[r²SCAN] Ni6CuIn5 in P-6m2, Zn substituting for In (site 2 of 4), 1 in 15: unit-cell parameter a = 5.152 Å, length of lattice vector c = 8.439 Å, average of the 6 shortest interatomic distances from the doping site = 2.544 Å, atomic volume change ΔΩ/Ω0 = -1.115 %
[r2SCAN+D3(BJ)] Ga4Se3S in Pmn21: unit-cell parameter a = 3.711 Å, length of lattice vector b = 15.99 Å, length of lattice vector c = 6.424 Å
[HSE] silicon dioxide in C2/m, monoclinic, As_O center (site 8 of 8), 1-in-24 replacement: unit-cell parameter a = 10.24 Å, length of lattice vector b = 15.42 Å, length of lattice vector c = 8.867 Å, average of the 2 shortest interatomic distances from the doping site = 2.310 Å, atomic volume change ΔΩ/Ω0 = -0.100 %
[HSE] zirconium oxide in P4_2/nmc, tetragonal: unit-cell parameter a = 3.588 Å, length of lattice vector c = 5.200 Å; vs experimental value: a = 5.11 Å (tetragonal, face-centred fluorite-type cell)
[HSE] ordered Cs0.5Rb1.5CuAs in Pm, monoclinic, Sn_As center (9-fold site), 12.5% Sn doping: unit-cell parameter a = 6.392 Å, length of lattice vector b = 6.414 Å, length of lattice vector c = 6.979 Å, average of the 2 shortest interatomic distances from the doping site = 2.552 Å, atomic volume change ΔΩ/Ω0 = 2.886 %
[GGA-PBEsol] SnAg2BaSe3Te in P1, triclinic, Hg_Ag center (site 1 of 2), 1-in-8 replacement: unit-cell parameter a = 6.616 Å, length of lattice vector b = 6.631 Å, length of lattice vector c = 6.763 Å, average of the 5 shortest interatomic distances from the doping site = 2.945 Å, atomic volume change ΔΩ/Ω0 = 0.479 %
[r²SCAN] Mn4AlGe in Pmc21, Zn substituting for Al, 1 in 4 (remark: doubtful: the cells may differ in a second way, such as a distortion that only some of them made, so their differences needn't come from the stated change): unit-cell parameter a = 4.203 Å, length of lattice vector b = 8.001 Å, length of lattice vector c = 5.080 Å, atomic volume change ΔΩ/Ω0 = 2.191 %
[r²SCAN] Bi2Te3, As substituting for Te (site 2 of 3) in a sheet, 1 in 18: unit-cell parameter a = 4.347 Å, length of lattice vector b = 10.92 Å, geometric thickness (center to center of the outermost atoms) = 6.703 Å, average of the 3 shortest interatomic distances from the doping site = 2.800 Å, relative change in area per atom = -2.024 %
[r²SCAN] SrZn2Al5 in Immm, Cd substituting for Al (7-fold site), 1 in 20: unit-cell parameter a = 4.201 Å, length of lattice vector b = 7.324 Å, length of lattice vector c = 10.01 Å, average of the 7 shortest interatomic distances from the doping site = 2.817 Å, atomic volume change ΔΩ/Ω0 = 0.687 %
[r²SCAN] LaMn2BSi2 in P4/mmm, Sn substituting for Si, 1 in 8: unit-cell parameter a = 4.017 Å, length of lattice vector c = 5.589 Å, average of the 6 shortest interatomic distances from the doping site = 2.692 Å, atomic volume change ΔΩ/Ω0 = 2.781 %
[HSE] Be2Zn3SSe4 in Cm: unit-cell parameter a = 12.73 Å, length of lattice vector b = 3.816 Å, length of lattice vector c = 9.379 Å, density = 4.699 g/cm3, ⟨dNN⟩ = 2.268 Å, angle β between the conventional lattice vectors a and c = 119.3 degrees
[r²SCAN] PtCaGeSi2 in I4mm, tetragonal, As_Ge center, 1-in-9 replacement: unit-cell parameter a = 4.288 Å, length of lattice vector c = 9.994 Å, average of the 5 shortest interatomic distances from the doping site = 2.604 Å, atomic volume change ΔΩ/Ω0 = 0.168 %
[r²SCAN] Rb2CrF5 in P4/mmm, S substituting for F (2-fold site), 1 in 20: unit-cell parameter a = 6.369 Å, length of lattice vector c = 3.973 Å, average of the 2 shortest interatomic distances from the doping site = 2.235 Å, atomic volume change ΔΩ/Ω0 = 7.389 %
[HSE] ordered Hg0.4Zn0.6Se in Imm2, orthorhombic: unit-cell parameter a = 4.148 Å, length of lattice vector b = 20.78 Å, length of lattice vector c = 5.911 Å, density = 6.468 g/cm3, ⟨dNN⟩ = 2.510 Å, smallest interatomic separation = 2.469 Å
[GGA-PBEsol] NiPd3 in I4/mmm, tetragonal: unit-cell parameter a = 3.790 Å, length of lattice vector c = 7.608 Å, density = 11.48 g/cm3, ⟨dNN⟩ = 2.680 Å, smallest interatomic separation = 2.680 Å
[r2SCAN+rVV10] TiMnS4 in P2/m, I substituting for S (next to 1 Mn and 2 Ti), 1 in 24: unit-cell parameter a = 5.859 Å, length of lattice vector b = 3.421 Å, length of lattice vector c = 6.243 Å, average of the 3 shortest interatomic distances from the doping site = 2.844 Å, atomic volume change ΔΩ/Ω0 = 3.519 %